- monoclinic Al₃CrO₄(OH)₄ (Pm): HSE06 calculated band gap 5.61 eV
- BaNi4Se6 (C2/m): HSE06 calculated band gap 0.48 eV
- La4CuO7 (C2/m): r2SCAN calculated least direct gap 1.16 eV
- cubic RbKLiAlF₆ (F4̄3m): r2SCAN shear modulus 24 GPa, Young's modulus 64 GPa